Computed values

| Formula | System | Method | Remark | Result |
|---|---|---|---|---|
| MoOBr* → MoBr* + O* on Si-terminated tetragonal MoSi$_{2}$(112) with 12.1 O/nm² preadsorbed | 1.24 nm² surface supercell | rev-vdW-DF2 | this method missed its lab check on clean surfaces' barriers; the surface itself rearranges; the layer rearranges into a higher form than its reference, and a lower one may exist; the layer has a lower arrangement that the search missed; the barrier may be too high, as the path starts above the reactants' lowest state; may include a further rebuilding of the surface | E$_{TS}$ − E$_{IS}$, with the adsorbed reactant as initial state 2.38 eV |
| SiF$_{3}$CH$_{3}$ dissociation into CH$_{3}$ and SiF$_{3}$ on the Ni-terminated (100) surface of δ-Ni$_{2}$Si (lattice axes b < a < c) | - | RPBE//rev-vdW-DF2 | the reactant is unbound in this method, so this means little | E$_{TS}$ − E$_{IS}$, with the adsorbed reactant as initial state 1.00 eV |
| CH$_{3}$C(C)O* dissociation into CH$_{3}$CO* and C* on Ir(111) | - | rev-vdW-DF2 | this method missed its lab check | E$_{TS}$ − E$_{IS}$, with the adsorbed reactant as initial state 0.63 eV |
| elementary step AlH$_{3}$F* → AlH$_{2}$F* + H* at the Al/Ir-terminated (110) surface of IrAl | - | RPBE//rev-vdW-DF2 | the barrier may be too low, as DFT didn't follow the whole path | E$_{TS}$ − E$_{IS}$, with the adsorbed reactant as initial state 0.19 eV |
| elementary step *TaH → *Ta + *H on the Si-terminated (10-12) surface of TaSi$_{2}$ | - | RPBE//rev-vdW-DF2 | the surface itself rearranges | E$_{TS}$ − E$_{IS}$, with the adsorbed reactant as initial state 0.33 eV |
| decomposition of surface-bound CHCHO to surface-bound C$_{2}$H$_{2}$ and oxygen adatom on Rh(211) | - | r2SCAN+rVV10//rev-vdW-DF2 | the same calculation in rev-vdW-DF2 missed its lab check; the slab's lower magnetic state isn't used | E$_{TS}$ − E$_{IS}$, with the adsorbed reactant as initial state 0.58 eV |
| surface reaction cyclo[CCCHCHCHCH](a) → CCHCHCHCHC(a) on the Mo(110) facet | - | r2SCAN+rVV10//rev-vdW-DF2 | the same calculation in rev-vdW-DF2 missed its lab check | E$_{TS}$ − E$_{IS}$, with the adsorbed reactant as initial state 0.83 eV |
| decomposition of surface-bound CH$_{3}$N(C)CH$_{2}$CH(CH$_{3}$)O to surface-bound CH$_{3}$N(C)CH$_{2}$CH(CH$_{2}$)O and hydrogen adatom on Ni(111) | - | rev-vdW-DF2 | this method missed its lab check | E$_{TS}$ − E$_{IS}$, with the adsorbed reactant as initial state 1.22 eV |
| dissociation of adsorbed HCOOH into adsorbed CHOH and O on CO-precovered Ru(0001) (5.9 CO per nm²) | 1.02 nm² surface supercell | RPBE//rev-vdW-DF2 | the reactant is unbound in this method, so this means little | E$_{TS}$ − E$_{IS}$, with the adsorbed reactant as initial state 0.88 eV |
| conversion of adsorbed cyclo[C(CH)CHCHCHCH] into adsorbed CHCHCHCHCCH on the Si-terminated (011) face of PtSi (axis order b < a < c) | - | RPBE//rev-vdW-DF2 | - | E$_{TS}$ − E$_{IS}$, with the adsorbed reactant as initial state 1.73 eV |
| SiBrI$_{3}$_ads → SiI$_{3}$_ads + Br_ads on silicon-terminated TiSi$_{2}$(111) with the C54 structure | - | r2SCAN+rVV10//rev-vdW-DF2 | the same calculation in rev-vdW-DF2 missed its lab check; only an estimate, as no saddle converged | E$_{TS}$ − E$_{IS}$, with the adsorbed reactant as initial state 0.28 eV; transition-state energy relative to the gas-phase reactant -0.42 eV |
| decomposition of surface-bound SiF$_{2}$CH$_{3}$ to surface-bound CH$_{3}$ and SiF$_{2}$ on silicon-terminated Mo$_{3}$Si(110) | - | r2SCAN+rVV10//rev-vdW-DF2 | the same calculation in rev-vdW-DF2 missed its lab check | E$_{TS}$ − E$_{IS}$, with the adsorbed reactant as initial state 0.71 eV |
| Al(acac)(CH$_{3}$)$_{2}$* → Al(CH$_{3}$)$_{2}$* + acac* on the Al/Rh-terminated RhAl(110) surface | acac: acetylacetonate | optB88-vdW//rev-vdW-DF2 | the same calculation in rev-vdW-DF2 missed its lab check; only an estimate, as no saddle converged | E$_{TS}$ − E$_{IS}$, with the adsorbed reactant as initial state 1.18 eV; transition-state energy relative to the gas-phase reactant -0.36 eV |
| elementary step CH$_{3}$NC* + * → CH$_{2}$NC* + H* on Mo$_{5}$Si$_{3}$(110) with Si termination | - | r2SCAN+rVV10//rev-vdW-DF2 | the same calculation in rev-vdW-DF2 missed its lab check | E$_{TS}$ − E$_{IS}$, with the adsorbed reactant as initial state 0.94 eV |
| the reaction Al(N(CH3)2)3I* → Al(N(CH3)2)2I* + N(CH3)2* on Al-terminated Al3Ta(110) | - | optB88-vdW//rev-vdW-DF2 | the same calculation in rev-vdW-DF2 missed its lab check; the barrier may be too low, as DFT didn't follow the whole path | E$_{TS}$ − E$_{IS}$, with the adsorbed reactant as initial state 0.29 eV |
| breakdown of Co(CO)(NO) already adsorbed on Al/Co-terminated CoAl(110) into Co(NO)* and CO* | - | RPBE//rev-vdW-DF2 | may include the slab's own magnetism; the top lies below the separated reactants or products | E$_{TS}$ − E$_{IS}$, with the adsorbed reactant as initial state -0.03 eV |